Simulation summary

crystal; space group; method; result
HfAuSi; C2/m; r2SCAN; "optical dielectric constant (real part, 633 nm) 7.3; imaginary permittivity ε″ at 633 nm 21"
RbGeH3; P21/m; r2SCAN shifted to the HSE06 gap; "long-wavelength refractive index 1.87; high-frequency dielectric constant 3.49; index of refraction n for 589 nm light 1.96; optical anisotropy Δn in the long-wavelength limit 0.029; birefringence Δn at 589 nm 0.040; Abbe number Vd 11"
Li₆MnBr₈; Fm3̄m; r2SCAN+U; separation of the two highest valence bands in the VBM spin channel 0.19 eV
La₃Ti₂O₄N₃; I4̄m2; r2SCAN; volume per atom 13.3 Å3/atom
Hf₂GaAs₃; P4̄m2; r2SCAN; "interband ε2 at 0.5 eV 38; interband ε2 at 0.75 eV 41; interband ε2 at 1 eV 21; interband ε2 at 1.25 eV 14; interband ε2 at 1.5 eV 11; interband ε2 at 2 eV 12"
huntite CaMg₃(CO₃)₄; -; r2SCAN; "K/G 2.33; longitudinal acoustic velocity 7.73 km s⁻¹; transverse wave speed cT 4.04 km s⁻¹; Debye velocity 4.52 km s⁻¹; Debye temp. 622 K; minimum phonon thermal conductivity 1.9 W/m-K"
Sc₂IrGe₂; C2/m; r2SCAN; resistivity × MFP, worst axis 34.8 ×10⁻¹⁶ Ω m²
Ba₃Ga₃N₅; C2/c; r2SCAN; average electron effective mass 0.35 m_e